First-principles data

Compound  Case  Method  Lattice constant set equal to that of the freestanding monolayer [Å]  Electrostatic potential step Δφ across the slab (vacuum above minus below) [mV]  out-of-plane 2D polarization (positive upward) [pC/m]
a 6-layer stack of WS2 in AbA BcB CaC AbA BcB AbA stacking  sites lettered from the bottom, anions in capitals  r2SCAN+rVV10  3.173  -165.5  -1.465